Computed values

r2SCAN ΔSCF on r2SCAN+rVV10 geometries run on bare (010) surface of NiSi (space group Pnma, b < a and b < c), surface Ni atom (bonded to 4 Si, and to I and Ti of the adsorbate; 0.2 Å above the adsorbate-free surface's top heavy atom) beside reacted TiI4 (split into I2Ti (on Ni and Si), I (on Si) and I (on Ni)), coverage 0.89 per nm² (remark: its lab check passed, but had no case like this; the thin slab distorts; the surface is metastable, as it has a lower form; other products may be lower) finished: Ni 2p3/2 BE shift from the substrate signal = -0.73 eV, initial-state part of BE(Ni 2p3/2) − BE(substrate Ni 2p3/2) = -0.67 eV, final-state relaxation term in BE(Ni 2p3/2) − BE(substrate Ni 2p3/2) = -0.06 eV